Task: estimate the LAK ΔSCF on r2SCAN geometries result for an O atom (of a hydroxyl; neighbours Ga at 2.00 Å (which has 5 O), Zn at 2.04 Å (4 O), In at 2.35 Å (6 O); H at 0.974 Å; 0.97 Å from the defect) at interstitial H (charge +1; as a hydroxyl; nearest metals Ga at 2.4 Å, In at 2.5 Å, Zn at 2.6 Å, Zn at 2.7 Å and In at 3.2 Å) in amorphous In-Ga-Zn-O (In:Ga:Zn = 2:1:3) (remark: a learned potential made the glass; includes a lasting rearrangement of the glass; without the cell's charged background, about 0.2 eV higher per unit of positive charge).
Answer: core-level O 1s binding-energy shift (relative to its element's mean in the defect-free film) 1.65 eV

Task: estimate the transition-state theory on r2SCAN+rVV10 result for the reaction C-C + HBr → C-Br + H-C of one molecule with one C-C bond in hydrogenated amorphous carbon (a-C:H) with 36% H (modelled as C96H54) (at one 1.58 Å bond picked as typical, with the attacked C bonded to 2 H and 2 C, and the leaving C to 1 H and 3 C at angles of 101°, 106° and 113° to the bond) (remark: not checked against measurements; the glass is a bond-switching model; may be several orders of magnitude too high; the highest of 2 saddles; no tunnelling or back reaction).
Answer: log10 of the rate constant in s⁻¹ (once the molecule is beside the bond, 25 °C) -14.4 and log10 of the rate per bond in s⁻¹ (in equilibrium with the gas at 1 bar, 25 °C) -35.9

Q: What does harmonic transition-state theory on RPBE//rev-vdW-DF2 give for SiHCl3* → SiCl3* + H* on the Si-terminated tetragonal MoSi2(112) surface with 4.0 N(CH3)2/nm² preadsorbed (slab cell with a surface area of 1.24 nm²) (remark: the barrier may be too low, as DFT didn't follow the whole path; may be too fast, as any rise to the separated fragments isn't counted)?
A: The log10 of the reaction probability per collision from the gas (300 °C, if the layer doesn't block it) is -17.7.

Q: What does PBEsol on r2SCAN geometries give for an interstitial Ti atom (Ti_i) in Nb4N3 [I4/mmm] (remark: not checked against measurements)?
A: The solution energy (against bulk Ti) is 5.43 eV.

Task: estimate the r2SCAN result for an O atom (bonded to 2 Ga and 1 Zn; 1.61 Å from the defect) at an O vacancy (charge +2; the missing O was bonded to 3 Ga; nearest metals Ga at 1.5 Å, Ga at 2.0 Å, Ga at 2.8 Å, Ga at 3.0 Å and Ga at 3.4 Å) in non-crystalline Ga-Zn oxide of metal composition Ga:Zn = 5:1 (remark: such values missed their lab check; a learned potential made the glass).
Answer: quadrupole coupling C_Q of ¹⁷O 6.16 MHz and field-gradient asymmetry η 0.21

Q: What does LC-ωPBE-D3(BJ)/SMD//B3LYP-D4 give for Si–N bond cleavage in SiF3-N(CH3)SiH3 (a cluster model of SiCN) by HF2⁻ in aqueous solution (explicit solvation by 3 further H2O, 1 mol dm⁻³ etchant, by an associative mechanism) (remark: this method missed its lab check; the change with temperature is unreliable; ωB97M-V's Si-N barriers are far below those from measured etch rates)?
A: The log10 of the Eyring rate per bond in s⁻¹ (80 °C, 1 mol/L of etchant) is 5.9.

Q: What does HSE06 on r2SCAN geometries give for an In atom (bonded to 6 O; 3.03 Å from the defect) at an O vacancy with one H 2.7 Å away (charge -1; as H on metal; the missing O was bonded to 1 In, 1 Ga and 1 Zn; the metals nearest to the vacant site are Ga at 1.6 Å, Zn at 1.7 Å, In at 2.3 Å, Zn at 3.2 Å and Zn at 3.7 Å) in amorphous In-Ga-Zn-O (In:Ga:Zn = 5:1:6) (remark: such values missed their lab check, which had only other elements; a learned potential made the glass; it may ionize in a larger cell; metals trap two of the electrons, and in HSE06 such forms are almost never as stable as charge +1; the sign means little, as η is near 1)?
A: The quadrupole coupling C_Q of ¹¹⁵In is -153 MHz.

Q: What does HSE06 on r2SCAN geometries give for an O atom (bonded to 3 Ga; 3.37 Å from the defect) at interstitial H (charge -1; as a hydroxyl; nearest metals Ga at 2.5 Å, Ga at 2.6 Å, Ga at 2.9 Å, Ga at 3.2 Å and Ga at 3.2 Å) in Ga2O3 in the amorphous state (remark: such values missed their lab check; a learned potential made the glass; it may ionize in a larger cell; metals trap two of the electrons)?
A: The quadrupole coupling C_Q of ¹⁷O is 5.86 MHz.

Q: What does r2SCAN give for the H-La pair (H_i–La_Hf) in HfZrO4 (hafnium zirconate) [Pc] (ferroelectric orthorhombic phase with alternating (001) planes of Hf and Zr, q = 0) (remark: such values missed their lab check, which had only other elements)?
A: The initial-state Zr 3d binding-energy shift from the perfect crystal (one atom 2.7 Å from the defect's centre) is -0.02 eV, the initial-state Hf 4f binding-energy shift from the perfect crystal (one atom 3.0 Å from the defect's centre) is 0.09 eV, the initial-state Zr 3d binding-energy shift from the perfect crystal (one atom 3.8 Å from the defect's centre) is -0.18 eV and the initial-state Hf 4f binding-energy shift from the perfect crystal (one atom 4.1 Å from the defect's centre) is -0.04 eV.

Task: estimate the r2SCAN+rVV10 result for the band of the scissor of NH2 bonded to Ge (one mode per cell) at the reacting site after the step NH3(g) → NH2* + H* (at neighbouring atoms of two dimers in one row (bare Ge and bare Ge)) on Si(001)-2×1 surface without adsorbates (2.4 nm² per periodic cell) (remark: the product may have lower forms).
Answer: harmonic wavenumber 1554 cm-1 and harmonic wavenumber with D in place of H 1147 cm-1

Q: What does PBEsol give for O at the coincidence interface of Cu(111) with Mo(110) (one solute atom per 1.11 nm², matched at 10:8 surface cells, rotated by 5.3°, Mo strained by 0.3% and -1.7%) (remark: not checked against measurements; an idealized interface, with no sites tried inside the Mo)?
A: The segregation energy from an interstitial site in bulk Cu (negative if bound) (most stable site) is -1.69 eV.

Task: estimate the r2SCAN+rVV10//rev-vdW-DF2 result for Ni(cyclo[C(CHCH3)CHCHCHCH]) adsorbate on the Al-terminated Ni2Al3(10-11) slab (remark: the same calculation in rev-vdW-DF2 missed its lab check).
Answer: formation energy (against Ni(s), CH4(g) and H2(g)) 5.57 eV

Q: What does HSE06-D3(BJ)//r2SCAN+rVV10 give for the reaction Ga(CH3)3(g) → Ga(CH3)2* + CH3* (dissociative adsorption; Ga(CH3)2 goes to the Sb atom and CH3 to the Ga atom) at two bonded surface atoms (bare Ga and bare Sb) on clean GaSb(110) (1.58 nm² cell) (remark: r2SCAN+rVV10 missed its lab check on barriers)?
A: The activation barrier (from the adsorbed state) is 0.24 eV, the transition-state energy (relative to the separated reactants) is -0.82 eV, the reverse barrier is 0.68 eV and the overall barrier (largest rise from any state to a later one) is 0.24 eV.

Task: estimate the ωB97M-V//ωB97X-D3(BJ) result for the gas-phase abstraction Cu(CH3NC(CH3)NCH3) + O → Cu(CH3NC(CH2)NCH3) + OH (Me-amd: N,N'-dimethylacetamidinate) (remark: this method missed its lab check on transition metals' reaction enthalpies).
Answer: reaction enthalpy at 298 K -25.1 kJ/mol, Gibbs energy of reaction at 100 °C and 1 bar -31.9 kJ/mol, Gibbs energy of reaction at 200 °C and 1 bar -34.2 kJ/mol, Gibbs energy of reaction at 300 °C and 1 bar -36.7 kJ/mol and Gibbs energy of reaction at 400 °C and 1 bar -39.3 kJ/mol

Q: What does r2SCAN+rVV10 give for the etch step (*Ge)SiH3 + *Ge-H → *Ge + *Ge + SiH4(g) (SiH4 leaving, with a neighbour's H; once the site has reacted with 2 H2) on (2×1)-reconstructed Si0.5Ge0.5(100) surface with each dimer atom terminated by one hydrogen atom (initial coordination shell of the reacting Si: 3 H at 1.48, 1.48 and 1.49 Å plus 1 Ge at 2.39 Å, scissile bond 2.39 Å, supercell area 1.22 nm²) (remark: may include the relief of strain in an etched pit; one random arrangement of the alloy)?
A: The zero-point correction to the reaction energy (to the separated products) is -0.06 eV.

Task: estimate the r2SCAN result for the Si-Mg pair (SiIn–MgIn) in InP (indium monophosphide) (charge 0, Cs symmetry, local vibrational mode: the 3rd highest of 12 found about its light atoms) (remark: further local modes may be missing).
Answer: harmonic wavenumber 404 cm-1, harmonic wavenumber (64-site cell, one k-point) 403 cm-1 and harmonic wavenumber (³⁰Si in place of ²⁸Si at the defect's Si) 396 cm-1

Q: What does r2SCAN+rVV10 give for α-In2Se3-type monolayer Al2SeTe2 (Te-Al-Se-Al-Te, bottom to top) (in a form that is polar, but stacked as AbBaC, on its own relaxed lattice) (remark: not checked against measurements)?
A: The energy relative to the polar form is 14.89 meV per 5-atom cell.

Task: estimate the LAK on r2SCAN geometries result for a Ga atom (with a share of the trapped electrons; neighbours O at 1.83, 1.85 and 1.94 Å; nearest metal In at 2.57 Å; 1.59 Å from the defect) at an O vacancy (charge 0; the missing O was bonded to 1 In and 2 Ga; nearest metals In at 1.3 Å, Ga at 1.6 Å, In at 3.5 Å, Ga at 3.5 Å and Ga at 3.5 Å) in non-crystalline In-Ga oxide of metal composition In:Ga = 1:1 (remark: such values missed their lab check; a learned potential made the glass; includes a lasting rearrangement of the glass).
Answer: quadrupole coupling C_Q of ⁷¹Ga 19.3 MHz and field-gradient asymmetry η 0.74

Q: What does HISS give for V_O–2F complex near the interface of a-ZrO2 on a-Al2O3 (a-Al2O3 side of interface 1, d = 0.1 Å) (remark: one site in one model; the defect moves or rebonds away from this site; a lower structure may be missing; its depth differs with its charge; not checked against measurements)?
A: The passivation reaction energy (negative if exothermic) exchanging atoms with F2 molecules (Fermi level at mid-gap of amorphous ZrO2) is -6.00 eV and the passivation reaction energy (negative if exothermic) from 2 HF, releasing H2 (Fermi level at mid-gap of amorphous ZrO2) is 0.08 eV.

Task: estimate the r2SCAN+rVV10//rev-vdW-DF2 result for the reaction CH2CHCHCH* → CH2CHCCH* + H* on Ir(100) (remark: the same calculation in rev-vdW-DF2 missed its lab check).
Answer: activation barrier from the adsorbed reactant 0.33 eV

Q: What does r2SCAN+rVV10 give for EtNH2 adsorbed on bare monoclinic HfO2(-111) (adsorbed as the whole molecule, 0.76 per square nanometre)?
A: The net Bader charge on the adsorbate is 0.07 e and the vacuum level shift on adsorption is -0.62 eV.

Q: What does HSE06 give for an O vacancy near the interface of amorphous Al2O3 on amorphous SiO2 (2.6 Å into the amorphous Al2O3 from interface 1) (remark: one site in one model; the glass itself may hold the carrier; includes a wider rearrangement of the stack; this method missed its lab check)?
A: The transition level above valence band of amorphous Al2O3 (0/-2) is 5.02 eV.

Task: estimate the HSE06 ΔSCF on r2SCAN+rVV10 geometries result for a surface Ti atom (bonded to 5 O, and to S of the adsorbate; 1.6 Å below the adsorbate-free surface's top heavy atom) beside intact adsorbed MeSH on hydroxylated anatase TiO2(001), with 4.7 terminal OH per nm² (coverage 0.78 per nm²) (remark: its lab check passed, but had no case like this; the real surface's full reconstruction is left out; less sure for a transition metal in a compound).
Answer: core-level Ti 2p3/2 binding-energy shift (relative to the substrate's own line) -0.28 eV

Q: What does harmonic transition-state theory on r2SCAN+rVV10//rev-vdW-DF2 give for TaBr* → Ta* + Br* on Si-terminated TaSi2(10-12) with 3.9 Cl/nm² precoverage (slab cell with a surface area of 1.53 nm²) (remark: the same calculation in rev-vdW-DF2 missed its lab check on clean surfaces' barriers; the layer rearranges into a higher form than its reference, and a lower one may exist; only an estimate, as no saddle converged)?
A: The log10 of the forward rate constant in s⁻¹ (200 °C) is -10.6, the log10 of the forward rate constant in s⁻¹ (300 °C) is -6.6 and the log10 of the forward rate constant in s⁻¹ (400 °C) is -3.8.

Q: What does HSE06 give for the Cl-B pair (ClC–BSi) in 4H-carborundum (4H crystal, complex on hexagonal (h) carbon and cubic (k) silicon sites, Q = -1, electron spin 1/2, roughly C1 geometry)?
A: The net spin on all the B atoms is 0.00 electrons, the net spin on all the C atoms is 0.30 electrons, the net spin on all the Cl atoms is 0.02 electrons and the net spin on all the Si atoms is 0.68 electrons.

Q: What does B3LYP-D4/C-PCM give for the transition state in the aqueous oxidation of the Ge-Ge bond of GeH-Ge at a corner of a ten-atom cage cut from germanium and capped with H, as on a (111) face (a cluster model of germanium) by H2O2 (3 further explicit waters, etchant at 1 mol/L, one-step oxidation; at this point: 2 Ge-O bonds form, Ge-Ge breaks, O-O breaks and 4 H transfers)?
A: The Ge-Ge distance (bond to the leaving group) is 2.616 Å, the magnitude of the imaginary frequency is 540 cm-1, the Ge-O distance (forming bond) is 2.393 Å and the angle between the forming bond and the bond to the leaving group is 57 degrees.

Task: estimate the LAK on r2SCAN geometries result for an O atom (neighbours Ga at 1.90 Å (which has 5 O), In at 2.06 Å (5 O), In at 2.12 Å (6 O); 2.75 Å from the defect) at interstitial H (charge -1; as H on metal; nearest metals In at 1.8 Å, In at 2.0 Å, Ga at 2.9 Å, In at 3.1 Å and In at 3.3 Å) in non-crystalline In-Ga oxide of metal composition In:Ga = 3:1 (remark: such values missed their lab check; a learned potential made the glass; usually not the lowest form at this charge).
Answer: quadrupole coupling C_Q of ¹⁷O 3.91 MHz and field-gradient asymmetry η 0.75

Task: estimate the r2SCAN result for migration of the N interstitial in NiSi2 (nickel disilicide) [Fm-3m] (highest saddle point along the three-dimensional migration path, N adjacent to 2 Si and 2 Ni).
Answer: Bader charge of N -2.06 e and Bader volume of N 12.2 Å³

Q: What does r2SCAN+rVV10 give for tetragonal SrTiO3(001) with a TiO2 top layer, initially bare, after 0.8 HF per nm² are adsorbed (1.21 nm² slab cell)?
A: The number of broken back bonds in the cell is 0.

Q: What does ωB97X-D3(BJ) give for the transition state of the gas-phase ligand exchange WH2Cp2 + Al(C2H5)3 → WH(C2H5)Cp2 + AlH(C2H5)2 (singlet PES)?
A: The Al-H distance (forming bond) is 1.62 Å and the Al-H Mayer bond order (forming bond) is 0.68.

Q: What does r2SCAN give for an O atom (bonded to 1 In and 3 Zn; 3.10 Å from the defect) at an O vacancy holding one H (charge -1; as H on metal; the missing O was bonded to 2 In and 2 Zn; nearest metals Zn at 1.9 Å, In at 2.1 Å, Zn at 2.4 Å, In at 2.5 Å and Zn at 2.9 Å) in non-crystalline In-Zn oxide of metal composition In:Zn = 1:2 (remark: not checked against measurements; a learned potential made the glass; it may ionize in a larger cell; metals trap two of the electrons, and in HSE06 such forms are almost never as stable as charge +1; includes a lasting rearrangement of the glass; without the cell's charged background, about 0.2 eV higher per unit of positive charge; with the core hole its sign may differ)?
A: The initial-state O 1s binding-energy shift (relative to its element's mean in the defect-free film) is 0.23 eV and the initial-state O 1s binding-energy shift (relative to the same atom without the defect) is -0.04 eV.

Task: estimate the RPBE result for diffusion of the pair of substitutional Ru and a vacancy on Al sites in bulk θ-CuAl2 (remark: not checked against measurements).
Answer: migration barrier 0.99 eV